Computed values

Q: What does ωB97M-V//ωB97X-D3(BJ) give for the gas-phase ligand exchange Ti(N(CH3)2)3Cp + Si2H6 → TiH(N(CH3)2)2Cp + CH3N(CH3)SiH2SiH3 (remark: not checked against measurements)?
A: The H(products) − H(reactants) at 298 K is 27.4 kJ/mol, the reaction Gibbs energy ΔrG at 100 °C and 1 bar is 17.8 kJ/mol, the reaction Gibbs energy ΔrG at 200 °C and 1 bar is 15.3 kJ/mol, the reaction Gibbs energy ΔrG at 300 °C and 1 bar is 12.9 kJ/mol and the reaction Gibbs energy ΔrG at 400 °C and 1 bar is 10.4 kJ/mol.

Task: estimate the PBE0-D3(BJ)//ωB97X-D3(BJ) result for the gas-phase protolysis Si(CH3)3(N(CH3)2) + CH3C(O)OH → Si(CH3)2(N(CH3)2)(OC(CH3)(O)) + CH4.
Answer: H(products) − H(reactants) at 298 K -111.3 kJ/mol

Q: What does CCSD(T)//ωB97X-D3(BJ) give for the gas-phase oxidative addition RhCl(CO)2 + PH3 → RhH(PH2)Cl(CO)2 (remark: the same calculation in ωB97M-V missed its lab check on transition metals' reaction enthalpies; a species has a lower, rearranged form; the bond is only partly broken in the product)?
A: The H(products) − H(reactants) at 298 K is -56.0 kJ/mol.

Task: estimate the PBE0-D3(BJ)//ωB97X-D3(BJ) (ωB97X-V for some structures) result for the gas-phase oxidative addition of SiH2Cl2 to RuCl2(CO)2 to form Ru(SiH2Cl)Cl3(CO)2 (remark: the same calculation in ωB97M-V missed its lab check on transition metals' reaction enthalpies; a species has a lower, rearranged form; a species is a high-lying triplet, not what would really form).
Answer: H(products) − H(reactants) at 298 K 148.7 kJ/mol

Task: estimate the r2SCAN-D4//ωB97X-D3(BJ) result for the homogeneous gas-phase protolytic reaction between SiHCl2F and HF producing SiHClF2 and HCl.
Answer: H(products) − H(reactants) at 298 K -55.6 kJ/mol

Q: What does ωB97M-V//ωB97X-D3(BJ) give for the homogeneous gas-phase protolytic reaction between Nb(NH2)3Cl2 and NH3 producing Nb(NH2)4Cl and HCl (remark: this method missed its lab check on transition metals' reaction enthalpies)?
A: The H(products) − H(reactants) at 298 K is 60.7 kJ/mol, the reaction Gibbs energy ΔrG at 100 °C and 1 bar is 66.4 kJ/mol, the reaction Gibbs energy ΔrG at 200 °C and 1 bar is 67.4 kJ/mol, the reaction Gibbs energy ΔrG at 300 °C and 1 bar is 68.2 kJ/mol and the reaction Gibbs energy ΔrG at 400 °C and 1 bar is 68.8 kJ/mol.

Task: estimate the CCSD(T)//ωB97X-D3(BJ) result for the gas-phase ligand exchange SiCl(CH3)3 + SiCl(CH3)3 → SiCl2(CH3)2 + Si(CH3)4 (remark: not checked against measurements).
Answer: H(products) − H(reactants) at 298 K 13.6 kJ/mol

Q: What does ωB97M-V//ωB97X-D3(BJ) give for the gas-phase ligand exchange Sn(N(CH3)2)4 + SiH2Cl2 → Sn(N(CH3)2)3Cl + SiH2ClN(CH3)2 (remark: not checked against measurements)?
A: The H(products) − H(reactants) at 298 K is -77.1 kJ/mol, the reaction Gibbs energy ΔrG at 100 °C and 1 bar is -83.5 kJ/mol, the reaction Gibbs energy ΔrG at 200 °C and 1 bar is -85.3 kJ/mol, the reaction Gibbs energy ΔrG at 300 °C and 1 bar is -87.0 kJ/mol and the reaction Gibbs energy ΔrG at 400 °C and 1 bar is -88.7 kJ/mol.

Q: What does r2SCAN-D4//ωB97X-D3(BJ) give for the gas-phase ligand exchange NiHCl + SiH4 → NiH2 + SiH3Cl (remark: not checked against measurements; a ground state's spin is unsure)?
A: The H(products) − H(reactants) at 298 K is 61.6 kJ/mol.

Task: estimate the PW6B95-D3(BJ)//ωB97X-D3(BJ) result for In(CH3)3 + NH2 → In(CH2)(CH3)2 + NH3 (abstraction, gas phase).
Answer: H(products) − H(reactants) at 298 K -26.6 kJ/mol

Q: What does r2SCAN+rVV10//PBE0-D3(BJ) give for the gas-phase reaction CF2C(OH)CHC(CF3)OH → CF2C(O)CHC(CF3)OH + H (remark: not checked against measurements)?
A: The 298 K enthalpy of reaction is 267.2 kJ/mol.

Q: What does PW6B95-D3(BJ)//ωB97X-D3(BJ) give for the gas-phase protolysis Ru(EtCp)(dmpd) + HI → Ru(dmpd)I + EtCpH (EtCpH: 1-ethylcyclopentadiene, dmpd: 2,4-dimethylpentadienyl) (remark: the same calculation in ωB97M-V missed its lab check on transition metals' reaction enthalpies)?
A: The H(products) − H(reactants) at 298 K is 124.2 kJ/mol.

Task: estimate the PBE0-D3(BJ) result for the gas-phase reaction CF2C(OH)CHC(CF3)OH → CF2CCHC(CF3)O + H2O (remark: not checked against measurements).
Answer: 298 K enthalpy of reaction 133.9 kJ/mol and molar reaction entropy at 298 K, 1 bar 166 J/(mol K)

Q: What does CCSD(T)//ωB97X-D3(BJ) give for the gas-phase protolysis InCp + CH3CH2OH → In(CH3CH2O) + CpH?
A: The H(products) − H(reactants) at 298 K is 74.3 kJ/mol.

Task: estimate the PW6B95-D3(BJ)//ωB97X-D3(BJ) result for the gas-phase protolysis Ru(C2H5)Cp(CO)2 + PH3 → Ru(C2H5)(PH2)(CO)2 + CpH (remark: the same calculation in ωB97M-V missed its lab check on transition metals' reaction enthalpies).
Answer: H(products) − H(reactants) at 298 K 162.0 kJ/mol

Q: What does r2SCAN-D4//ωB97X-D3(BJ) give for the homogeneous gas-phase protolytic reaction between NbHF4 and H2 producing NbH2F3 and HF (remark: the same calculation in ωB97M-V missed its lab check on transition metals' reaction enthalpies)?
A: The H(products) − H(reactants) at 298 K is 178.1 kJ/mol.

Q: What does PW6B95-D3(BJ)//ωB97X-D3(BJ) give for the gas-phase protolysis Cu(P(CH3)3)(acac) + HCl → Cu(P(CH3)3)Cl + Hacac (Hacac: acetylacetone (enol), acac: acetylacetonate) (remark: the same calculation in ωB97M-V missed its lab check on transition metals' reaction enthalpies)?
A: The H(products) − H(reactants) at 298 K is -49.4 kJ/mol.

Task: estimate the ωB97M-V//ωB97X-D3(BJ) result for Rh(acac)(COD) + SiH2I2 → Rh(COD)I + SiH2IOC(CH3)(CHC(CH3)(O)) (gas phase) (acac: acetylacetonate, cod: 1,5-cyclooctadiene) (remark: not checked against measurements).
Answer: H(products) − H(reactants) at 298 K 25.3 kJ/mol, reaction Gibbs energy ΔrG at 100 °C and 1 bar 15.6 kJ/mol, reaction Gibbs energy ΔrG at 200 °C and 1 bar 13.1 kJ/mol, reaction Gibbs energy ΔrG at 300 °C and 1 bar 10.6 kJ/mol and reaction Gibbs energy ΔrG at 400 °C and 1 bar 8.2 kJ/mol

Q: What does PBE0-D3(BJ)//ωB97X-D3(BJ) give for the ligand-exchange pathway from Sn(CH3)4 + Zn(C2H5)2 to Sn(C2H5)(CH3)3 + Zn(C2H5)(CH3) in the gas phase (remark: not checked against measurements)?
A: The H(products) − H(reactants) at 298 K is -8.1 kJ/mol.

Q: What does PW6B95-D3(BJ)//ωB97X-D3(BJ) give for the vapor-phase abstraction reaction of SiH(CH3)3 with chlorine atoms producing Si(CH3)3 and HCl?
A: The H(products) − H(reactants) at 298 K is -39.9 kJ/mol.

Q: What does r2SCAN-D4//ωB97X-D3(BJ) give for the gas-phase ligand exchange InCl3 + SiF4 → InCl2F + SiClF3 (remark: not checked against measurements)?
A: The H(products) − H(reactants) at 298 K is 107.5 kJ/mol.

Task: estimate the PBE0-D3(BJ)//ωB97X-D3(BJ) result for the vapor-phase abstraction reaction of SiHCl3 with fluorine atoms producing SiCl3 and HF.
Answer: H(products) − H(reactants) at 298 K -184.0 kJ/mol

Q: What does CCSD(T)//ωB97X-D3(BJ) give for the gas-phase abstraction SiH(CH3)3 + NH2 → SiH(CH2)(CH3)2 + NH3?
A: The H(products) − H(reactants) at 298 K is -24.3 kJ/mol.

Task: estimate the PBE0-D3(BJ)//ωB97X-D3(BJ) result for the vapor-phase abstraction reaction of Pt(CH3)2(CO)2 with oxygen atoms producing Pt(CH2)(CH3)(CO)2 and OH (remark: the same calculation in ωB97M-V missed its lab check on transition metals' reaction enthalpies).
Answer: H(products) − H(reactants) at 298 K -28.4 kJ/mol

Task: estimate the PBE0-D3(BJ)//ωB97X-D3(BJ) result for the gas-phase oxidative addition of CH3OH to RhH(CO)3 to form RhH2(CH3O)(CO)3 (remark: the same calculation in ωB97M-V missed its lab check on transition metals' reaction enthalpies).
Answer: H(products) − H(reactants) at 298 K 82.5 kJ/mol

Q: What does PW6B95-D3(BJ)//ωB97X-D3(BJ) give for the gas-phase protolysis Ni(Me-amd)2 + N2H4 → Ni(Me-amd)(NH2NH) + HMe-amd (HMe-amd: N,N'-dimethylacetamidine, Me-amd: N,N'-dimethylacetamidinate) (remark: the same calculation in ωB97M-V missed its lab check on transition metals' reaction enthalpies)?
A: The H(products) − H(reactants) at 298 K is 36.7 kJ/mol.

Task: estimate the PBE0-D3(BJ)//ωB97X-D3(BJ) result for the gas-phase ligand exchange Cu(acac)2 + Si2H6 → CuH(acac) + CH3C(O)CHC(CH3)OSiH2SiH3 (acac: acetylacetonate) (remark: not checked against measurements).
Answer: H(products) − H(reactants) at 298 K 119.2 kJ/mol

Q: What does PW6B95-D3(BJ)//ωB97X-D3(BJ) give for the homogeneous gas-phase protolytic reaction between PtF6 and HCOOH producing Pt(HCOO)F5 and HF (remark: the same calculation in ωB97M-V missed its lab check on transition metals' reaction enthalpies; strong spin-orbit coupling is left out)?
A: The H(products) − H(reactants) at 298 K is -83.9 kJ/mol.

Q: What does ωB97M-V//ωB97X-D3(BJ) give for the gas-phase protolysis Pt(CH3)3Cp + CH3CH2OH → Pt(CH3CH2O)(CH3)2Cp + CH4 (remark: this method missed its lab check on transition metals' reaction enthalpies)?
A: The H(products) − H(reactants) at 298 K is 24.0 kJ/mol, the reaction Gibbs energy ΔrG at 100 °C and 1 bar is 39.9 kJ/mol, the reaction Gibbs energy ΔrG at 200 °C and 1 bar is 44.4 kJ/mol, the reaction Gibbs energy ΔrG at 300 °C and 1 bar is 49.0 kJ/mol and the reaction Gibbs energy ΔrG at 400 °C and 1 bar is 53.6 kJ/mol.

Q: What does r2SCAN-D4//ωB97X-D3(BJ) give for the gas-phase ligand exchange CoCl2 + AlH(CH3)2 → CoHCl + Al(CH3)2Cl (remark: not checked against measurements)?
A: The H(products) − H(reactants) at 298 K is -8.7 kJ/mol.

Q: What does ωB97M-V//ωB97X-D3(BJ) give for the ligand-exchange pathway from RuH(O)F3 + AlH3 to RuH2(O)F2 + AlH2F in the gas phase (remark: not checked against measurements; a species has a lower, rearranged form)?
A: The H(products) − H(reactants) at 298 K is -231.9 kJ/mol, the reaction Gibbs energy ΔrG at 100 °C and 1 bar is -238.3 kJ/mol, the reaction Gibbs energy ΔrG at 200 °C and 1 bar is -240.0 kJ/mol, the reaction Gibbs energy ΔrG at 300 °C and 1 bar is -241.7 kJ/mol and the reaction Gibbs energy ΔrG at 400 °C and 1 bar is -243.4 kJ/mol.

Q: What does ωB97M-V//ωB97X-D3(BJ) give for the ligand-exchange pathway from TiHI3 + SiH4 to TiH2I2 + SiH3I in the gas phase (remark: not checked against measurements)?
A: The H(products) − H(reactants) at 298 K is 103.3 kJ/mol, the reaction Gibbs energy ΔrG at 100 °C and 1 bar is 92.6 kJ/mol, the reaction Gibbs energy ΔrG at 200 °C and 1 bar is 88.9 kJ/mol, the reaction Gibbs energy ΔrG at 300 °C and 1 bar is 84.9 kJ/mol and the reaction Gibbs energy ΔrG at 400 °C and 1 bar is 80.8 kJ/mol.